Computed values

DFT-r2SCAN predicts that tetragonal NbCuSi2 [P4/nmm, tetragonal] has an electron momentum relaxation time at room temperature (Drude model) of 36.5 fs, a ρph(77 K) from Ziman's formula (r2SCAN, with any SOC correction) of 2.01 μΩ·cm, an intraband plasma energy at the r2SCAN level of 2.25 eV, a relative increase in electron-phonon resistivity with temperature at room temperature in r²SCAN (spin-orbit correction included, if any) of 0.429 % per K, a resistivity anisotropy ρ_max/ρ_min (r2SCAN, with any spin-orbit correction) of 1.23 and a phonon-limited resistivity at room temperature along the most conductive direction (r2SCAN, with any spin-orbit correction) of 23.06 μΩ·cm.